Calculated properties

La3InSe6 in Cmc21 | HSE06 hybrid DFT | high-frequency dielectric constant 6.37 | refraction index 2.52 | Δn 0.087 | reflectance R (hν < Eg) 0.187 | electronic polarizability 46.0 Å³ per formula unit
AlZnBS4 in I-4, tetragonal | HSE06 hybrid DFT | high-frequency dielectric constant 4.97 | refraction index 2.23 | Δn 0.004 | reflectance R (hν < Eg) 0.145 | electronic polarizability 17.8 Å³ per formula unit